DFT results

HSE06+D3(BJ)-ATM predicts that HfZr3Se8 (P-3m1) (remark: doubtful: the step to a band edge, which was taken from another method's bands, may not hold here) has a computed lowest direct bandgap of 0.859 eV. r²SCAN gives L12 Ni3Pt (Pm-3m) (remark: doubtful) a mean Fermi speed of 2.683 10⁵ m/s. WC predicts that Na2GeO3 (Cmc2_1) (-3% biaxial strain in the (001) plane) has an electron effective mass m* of 0.43 m_e. PBEsol predicts that FeCo2Ni (P4mm) has a total magnetic moment per atom of 1.63 Bohr magnetons per atom. PBEsol predicts that Cs4SnGeBr12 (R-3m) has an electron effective mass m* of 0.37 m_e. PBEsol predicts that Cs2FBr (P4/mmm) has an enthalpy of formation of -2.16 eV/atom. HSE06@PBE predicts that ZrGeO4 (Pmn2_1) has a computed electronic band gap of 3.82 eV. GFN1-xTB (tight binding) predicts that Ge3Si (P-6m2) (+1% uniaxial strain along [0001]) has a volume per atom of 23.8 Å^3/atom. MACE-MPA-0 (machine-learned potential) gives Li3Sb (Fm-3m) (+2.4% biaxial strain in the (111) plane) an E(ε) − E(0) of 6.055 meV atom⁻¹ and an average in-plane normal stress (+ tensile, − compressive) of 2.183 GPa. rev-vdW-DF2 predicts that Ge2SiC (P3m1) (at 1 GPa) has a lattice parameter a of 3.015 Å, a unit cell dimension c of 8.253 Å, a density of 4.736 g cm⁻³, an average nearest-neighbor distance ⟨dNN⟩ of 2.059 Å, a smallest first-neighbour distance of carbon of 1.846 Å and a maximum first-shell bond length around carbon of 2.032 Å. PBEsol gives FeNiP (P-62m) a mean density of states in a window of roughly ±0.2 eV centred on EF of 0.543 states/eV per atom, a spin polarization near EF of -67.15 % and a max. atomic spin moment ms of 1.283 μ_B. PBE predicts that Mn3Co6Ga2Sb (P-3m1) has an enthalpy of formation of -0.18 eV/atom. r²SCAN gives VHf2S2Se4 (C2/m) (remark: doubtful: it includes the strain energy of another functional's geometry) an enthalpy of formation of -1.28 eV/atom. r²SCAN predicts that a 2D slab of ZrPtSe2Te2 (+3% biaxial strain in its plane) (remark: doubtful) has an ionization potential (IP) of 5.29 eV. vdW-DF-C09 predicts that Sc2Ge2O5 (P-3m1) has a volume per atom of 12.8 Å^3/atom. PW91 gives MnFeNi2 (Pmmm) a mean density of states in a window of roughly ±0.4 eV centred on EF of 0.822 states/eV per atom and a max. atomic spin moment ms of 3.308 μ_B. PET-OMat-S (machine-learned potential) predicts that In2BSb3 (Imm2) has a modulus of rigidity (Hill average) of 26.12 GPa, a Young's modulus (Voigt–Reuss–Hill average) of 66.45 GPa, a ν_VRH of 0.272, an empirical Vickers hardness estimate of 3.945 GPa, a longitudinal acoustic velocity (polycrystalline average) of 3.826 km/s and a transverse sound velocity vt of the polycrystalline aggregate of 2.142 km/s. optB88-vdW gives TaWMo2Se8 (P3m1) (+2% biaxial strain in the (0001) plane) a mean density of states in a window of roughly ±0.4 eV centred on EF of 0.195 states/eV per atom. AM05 predicts that WMo (Cmmm) (-0.8% uniaxial strain along [001]) has a volume per atom of 15.5 Å^3/atom. vdW-DF-cx gives TaWTi2N4 (P3m1) (+2.4% uniaxial strain along [0001], other dimensions held) a mean density of states in a window of roughly ±0.4 eV centred on EF of 0.407 states/eV per atom. PBEsol gives TiSiO4 (Cmmm) (-2% biaxial strain in the (001) plane) a volume per atom of 8.9 Å^3/atom. LDA gives Cs2CdS2O6 (R-3m) (at 1.5 GPa) a volume per atom of 15.9 Å^3/atom. PBE predicts that Nb2CN (Imm2) (+1.5% biaxial strain in the (001) plane, other dimensions held) has an average nearest-neighbor distance ⟨dNN⟩ of 2.250 Å, a smallest first-neighbour distance of carbon of 2.266 Å and a maximum first-shell bond length around carbon of 2.290 Å. LDA predicts that WC-type NbN (P-6m2) (-3.6% biaxial strain in the (10-10) plane) has a mean density of states in a window of roughly ±0.2 eV centred on EF of 0.132 states/eV per atom, an E(ε) − E(0) of 72.34 meV atom⁻¹ and an average in-plane normal stress (+ tensile, − compressive) of -31.92 GPa.